Calculations on SrPtGa6 (#123) with optB88-vdW yield a V/N of 20.5 A^3/atom.